Computed values

PET-OMAD-S (machine-learned potential) run on GeSnS2Se2, ultrathin sheet, -2.4% uniaxial strain along a shortest lattice vector finished: energy relative to the unstrained cell = 4.314 meV/atom, uniaxial stress, positive in tension = -1.565 N/m
EAM (force field) run on monoclinic Al2CuPt [P2/m, #10], -1.5% biaxial strain in the (001) plane (remark: doubtful: it relaxed to a cell whose proportions differ from the given one's by over 8%) finished: energy relative to the unstrained cell = 5.245 meV/atom, mean in-plane stress, positive in tension = -3.964 GPa